Simulation summary

Compound  Space group  Case  Functional  Remark  Result
amorphous indium gallium zinc oxide with an atomic ratio of In:Ga:Zn = 1:3:6  -  O atom (neighbours Ga at 1.82 Å (which has 4 O), Zn at 1.91 Å (4 O), In at 2.08 Å (4 O); 3.29 Å from the defect) at an O vacancy holding two H (charge 0; as two H on metals; the missing O was bonded to 4 Zn; nearest metals Zn at 1.8 Å, Zn at 2.1 Å, Zn at 2.4 Å, Zn at 2.8 Å and Ga at 3.4 Å)  r²SCAN  such values missed their lab check; a learned potential made the glass  ¹⁷O quadrupolar coupling constant C_Q 5.10 MHz; η_Q 0.12
self-trapped holes (a peroxide at charge +2) in amorphous Ga-Zn oxide (Ga:Zn = 1:5)  -  mean over sites at the top of the valence band  r²SCAN  a learned potential made the glass; not checked against measurements, and a related check on crystals missed  trap level E_t − E_v (0/+2) -0.23 eV
periclase (MgO)  -  migration of the palladium interstitial, path: the lowest for long-range travel, charge +2  r²SCAN  a doubtful electronic state; not checked against measurements  ΔP_min, lowest principal value of the transition-state elastic dipole tensor less the orientational average of the ground-state one (P > 0 for expansion) -5.1 eV; intermediate principal value of the saddle-point elastic dipole tensor relative to the orientation-averaged ground state (positive = expansive) -0.8 eV; maximum eigenvalue of the elastic dipole difference P_saddle − ⟨P_gs⟩, with ⟨ ⟩ the average over orientations (positive = expansive) 1.5 eV
HCl adsorbed on Al-terminated RuAl(100) precovered with 5.6 Cl per nm²  -  1.07 nm² surface supercell  RPBE//rev-vdW-DF2  the same calculation in rev-vdW-DF2 missed its lab check on clean surfaces; an adsorbed state may be short-lived; the search may have missed a lower arrangement of the layer; it binds differently on the clean surface  coverage-induced change in adsorption energy from the clean surface (positive if weaker) -0.21 eV
hydroxylated α-cristobalite SiO₂(101) (single silanols, 4.9 OH/nm²)  -  band of the bend of OH bonded to C and Hf (the lower in wavenumber of 2 such; one mode per cell) at the reacting site after the step O-HfCl3* + glycol → O-HfCl2(OCH2CH2OH)* + HCl (earlier: HfCl4 binds at O-H and loses Cl as HCl), 1.6 nm² supercell  GGA-PBEsol  not checked against measurements; another conformer than in r2SCAN+rVV10; the product may have lower forms; less sure, as it couples to atoms that were held  IR intensity per cell with the field normal to the surface 7.3 km/mol
In-Zn-O in the amorphous phase (In:Zn at. ratio 1:2)  -  O atom (bonded to 1 In and 3 Zn at 1.96 to 2.17 Å), quenched, defect-free, sample ID 6  HSE06 on r²SCAN geometries  such values missed their lab check; a learned potential made the glass  ¹⁷O quadrupolar coupling constant C_Q -1.18 MHz
W  #229  Au on W's site at the 1/2⟨111⟩ 71° mixed dislocation, 1/2⟨111⟩(110) slip system, dislocation line along ⟨111⟩, one defect every 8.2 Å along the dislocation  GGA-PBEsol  the same calculation in r2SCAN missed its lab check  dislocation binding energy E_b (E_b > 0 means attraction) 1.36 eV
SrO  #225  cleavage on the (210) plane, stepped fracture surface, lateral cell size 5.16 Å by 11.54 Å  r²SCAN  not checked against measurements; may depend on the slab's thickness  relaxed W_sep (two-surface total, lowest-energy r2SCAN geometry found) 1.767 J m-2